| Compound | System | Functional | Remark | Activation energy for the domain wall to step through the defect (easier direction) [eV] | Energy barrier for the domain wall to step through the defect in the harder direction [eV] | E_a for domain-wall motion past the defect (overall, easy direction) [eV] | Overall energy barrier for the domain wall to pass the defect, harder direction [eV] | Pristine-wall migration barrier for the same area of wall [eV] |
|---|---|---|---|---|---|---|---|---|
| Sc replacing Al at the 180° (21-30) DW in wurtzite-phase AlN | array of kinks spaced 2.5 cells apart on an IDB*, wall moves as the kinks move, defect of charge 0, wall area 82 Å²/defect | PBEsol on r²SCAN+rVV10 geometries | not checked against measurements | 0.772 | 0.782 | 1.024 | 1.083 | 0.940 |